| formula | space group | system | functional | remark | result |
|---|---|---|---|---|---|
| Sr₂Ca₂As₂O | I4/mmm, No. 139 | - | r²SCAN+rVV10 | - | mean atomic volume 24.3 A^3/atom |
| B2 ScAg | Pm-3m | - | DFT-r2SCAN | - | incompressibility 90 GPa |
| NbV₂C | P6₃/mmc, No. 194 | - | DFT-r2SCAN | - | total magnetic moment per atom 0.00 μ_B/atom |
| Ba₃RuO₇ | P4/mbm, No. 127 | - | DFT-r2SCAN | - | shear modulus G 33 GPa; modulus of elasticity in tension 87 GPa |
| Na₂CN₂ | C2/m, No. 12 | - | evGW0 from r²SCAN | - | minimum direct band gap (evGW0) 6.77 eV |
| Si₂Te | Pmmn, No. 59 | - | DFT-r2SCAN | - | total magnetic moment per atom 0.00 μ_B/atom |
| Ti₄Zn₃Al | Pmmm, No. 47 | - | DFT-r2SCAN | - | mean atomic volume 15.6 A^3/atom |
| brannerite-type ThTi₂O₆ | - | - | DFT-r2SCAN | - | calculated smallest direct band-gap energy Eg,dir 3.70 eV |
| ZrCu₂Zn | Fm3̄m, No. 225 | - | DFT-r2SCAN | - | formation energy from the elements -0.25 eV per atom |
| Na₄P₂Se₆ | Cmce, No. 64 | - | the study of doping limits (r²SCAN+rVV10, against HSE06's band edges) | - | n-type dopability limit below the conduction-band minimum (CBM) 0.52 eV |
| YTaB4 | Pbam | - | DFT-r2SCAN | - | shear modulus G 188 GPa; modulus of elasticity in tension 438 GPa |
| LuCoSn(101) surface | Pnma, No. 62 | - | DFT-r2SCAN | on (101), with the saddle 0.51 eV below the gas | r²SCAN barrier height Eb for dissociative chemisorption of gaseous NH₃ 0.00 eV |
| Rb₂Pb₂Te₃ | Pnma, No. 62 | - | r²SCAN+rVV10 | - | incompressibility 19 GPa |
| GdY3Fe4O12 | Pm | (12-1) surface | DFT-r2SCAN | - | E_surf 1.30 J/m2 |
| Sc₆Ni₁₆Ge₇ | Fm3̄m, No. 225 | - | DFT-r2SCAN | the magnetic order is undecided | largest atomic magnetic moment 0.04 μ_B; saturation magnetization 0.03 T; absolute DOS spin polarization at EF 1 %; energy advantage of parallel spin alignment over the best alternative arrangement 3 meV per magnetic atom |
| NiTh₄S₃ | I4/mmm, No. 139 | - | r²SCAN+rVV10 | - | shear modulus G 53 GPa; modulus of elasticity in tension 136 GPa |